LaNiPdSb2 (P4/nmm) by r²SCAN => first-neighbor distance r(Ni–Sb) 2.57 Å, first-neighbor distance r(Pd–Sb) 2.63 Å, first-neighbor distance r(La–Ni) 3.31 Å
At3 Cl3 Ti2 (P-62m, No. 189) by r2SCAN+rVV10 => first-neighbor distance r(Ti–Cl) 2.42 Å, first-neighbor distance r(Ti–At) 2.88 Å
C26H22CuN4O10 (P-1, No. 2) by r2SCAN+rVV10 => first-neighbor distance r(Cu–O) 1.99 Å
Ag2 C2 O5 (P1, No. 1) by r²SCAN => first-neighbor distance r(C–O) 1.23 Å, first-neighbor distance r(Ag–O) 2.34 Å
Ca2 Ni3 Rh1 (R-3m, No. 166) by r²SCAN => Ni–Ni nearest-neighbor distance 2.52 Å, first-neighbor distance r(Ni–Rh) 2.58 Å, first-neighbor distance r(Ca–Rh) 2.96 Å
Hf4 S8 Sr1 (C2/m, No. 12) by r2SCAN+rVV10 => first-neighbor distance r(Hf–S) 2.52 Å, first-neighbor distance r(Sr–S) 2.96 Å
Eu3 O14 Sb3 Sc2 (Cm, No. 8) by r²SCAN => first-neighbor distance r(Sb–O) 1.94 Å, first-neighbor distance r(Sc–O) 1.99 Å, first-neighbor distance r(Eu–O) 2.37 Å
N2 O2 Si2 Yb1 (P1, No. 1) by r²SCAN => first-neighbor distance r(Si–O) 1.61 Å, first-neighbor distance r(Si–N) 1.71 Å, first-neighbor distance r(Yb–O) 2.35 Å
Fe21 O23 (P1, No. 1) by r2SCAN+U => first-neighbor distance r(Fe–O) 1.98 Å
La2ZnSn2 (C2/m) by r²SCAN => first-neighbor distance r(Zn–Sn) 2.75 Å, first-neighbor distance r(La–Zn) 3.07 Å
B4 Hf1 Ta1 (Immm, No. 71) by r²SCAN => B–B nearest-neighbor distance 1.79 Å, first-neighbor distance r(Hf–B) 2.47 Å, first-neighbor distance r(Ta–B) 2.47 Å
Cd3 Nb1 (Pm-3m, No. 221) by r²SCAN => first-neighbor distance r(Nb–Cd) 3.02 Å